First-principles data

formula; case; theory; N effective coordination number; average bond distance of N to its bonded neighbors [Å]
zinc blende AlN with Li on 4.17% of the cation sites and Ti on 8.33% of the cation sites; stress-free, one quasi-random Al42Ti4Li2N48 cell; r2SCAN+rVV10; 3.9; 1.896